AlBN2 (P-4m2), under biaxial strain of +1% in the (110) plane by optB88-vdW -> harmonic mean of the directional hole effective masses 0.718 m0, total energy per atom referenced to zero strain 2.234 meV per atom, mean in-plane normal stress in the tension-positive convention 4.469 GPa
rock-salt MgSe (Fm-3m), +1.5% uniaxial strain along [110] by DFT-PBE -> harmonic mean of the directional hole effective masses 0.348 m0, total energy per atom referenced to zero strain 1.582 meV per atom, longitudinal stress in uniaxial tension (+) or compression (−) 1.556 GPa
rock-salt CaS (Fm-3m), at 1 GPa by DFT-PBE -> harmonic mean of the directional hole effective masses 0.500 m0, modulus of rigidity (Hill average) 40.94 GPa, isotropic Young's modulus in the Voigt–Reuss–Hill (VRH) scheme 100.4 GPa, C11 133.7 GPa, C12 24.97 GPa
rock-salt BaS (Fm-3m), +2% biaxial strain in the (001) plane by PBE+D3(BJ) -> harmonic mean of the directional hole effective masses 0.569 m0, total energy per atom referenced to zero strain 7.983 meV per atom, mean in-plane normal stress in the tension-positive convention 1.989 GPa
ZnTe (zinc telluride) (F-43m), under biaxial strain of -3.6% in the (001) plane by revPBE+D3(BJ) -> harmonic mean of the directional hole effective masses 0.201 m0, total energy per atom referenced to zero strain 14.92 meV per atom, mean in-plane normal stress in the tension-positive convention -2.502 GPa [experimental value: unstrained ZnTe (zinc blende, F-43m): hole mass = 0.6 m_e (single value)]
antifluorite potassium telluride, under biaxial strain of -1% in the (001) plane by PBE+D3 (remark: doubtful) -> harmonic mean of the directional hole effective masses 2.449 m0
TaNaN2 (R-3m), under biaxial strain of -0.8% in the (11-20) plane by DFT-r2SCAN -> harmonic mean of the directional hole effective masses 0.361 m0, total energy per atom referenced to zero strain 1.722 meV per atom, mean in-plane normal stress in the tension-positive convention -2.844 GPa
B2NP (I-42d) by DFT-PBEsol -> harmonic mean of the directional hole effective masses 0.823 m0, modulus of rigidity (Hill average) 224.9 GPa, isotropic Young's modulus in the Voigt–Reuss–Hill (VRH) scheme 515.4 GPa, C11 494.0 GPa, C12 116.5 GPa
wurtzite boron nitride, under biaxial strain of -0.8% in the (11-20) plane by PBE+D2 -> harmonic mean of the directional hole effective masses 0.698 m0
Al2PAs (P3m1), under biaxial strain of +1.2% in the (11-20) plane by DFT-r2SCAN -> harmonic mean of the directional hole effective masses 0.351 m0, total energy per atom referenced to zero strain 3.333 meV per atom, mean in-plane normal stress in the tension-positive convention 2.035 GPa
SiGe (P-6m2) by DFT (LDA) -> harmonic mean of the directional hole effective masses 0.187 m0
AlInN2 (R3m) by DFT-PBEsol -> harmonic mean of the directional hole effective masses 0.329 m0, modulus of rigidity (Hill average) 74.81 GPa, isotropic Young's modulus in the Voigt–Reuss–Hill (VRH) scheme 194.5 GPa, C11 278.0 GPa, C12 103.7 GPa